{"formula": "wurtzite aluminum nitride", "sg": "P63mc", "case": "B-on-Al substitution next to a C-on-N substitution (B_Al–C_N), charge +2, spin 1/2, about Cs symmetry, nucleus: N with 1 C at 1.53 Å and 3 Al at 1.88 to 2.02 Å, 1.53 Å from the atom with the most spin", "xc": "DD-PBE0 on HSE06 geometries", "isotropic ¹⁴N hyperfine coupling a [MHz]": -0.13, "axial ¹⁴N hyperfine coupling b (A∥ = a + 2b) [MHz]": 4.36, "quadrupole coupling eQVzz/h of ¹⁴N [MHz]": 3.57, "net spin on the atom (in its Voronoi cell) [electrons]": 0.075}
{"formula": "wurtzite GaN", "sg": "P63mc", "case": "F on N's site next to Li on Ga's site, charge +1, spin 1/2, about Cs symmetry, nucleus: N with 3 Ga at 1.94 to 1.95 Å and 1 Li at 2.37 Å, with the most spin", "xc": "DD-PBE0 on HSE06 geometries", "isotropic ¹⁴N hyperfine coupling a [MHz]": 24.5, "axial ¹⁴N hyperfine coupling b (A∥ = a + 2b) [MHz]": 34.1, "quadrupole coupling eQVzz/h of ¹⁴N [MHz]": 4.03, "net spin on the atom (in its Voronoi cell) [electrons]": 0.730}
{"formula": "h-boron nitride", "case": "C-on-B substitution next to a B-site vacancy (C_B–V_B), at the measured lattice, charge 0, spin 1, about Cs symmetry, nucleus: N with 1 C at 1.30 Å and 1 B at 1.45 Å, 2.77 Å from the atom with the most spin", "xc": "r²SCAN on HSE06 geometries", "remark": "not fully relaxed; in a test radical the isotropic part was over 25% off the all-electron value", "isotropic ¹⁴N hyperfine coupling a [MHz]": 41.0, "axial ¹⁴N hyperfine coupling b (A∥ = a + 2b) [MHz]": 6.16}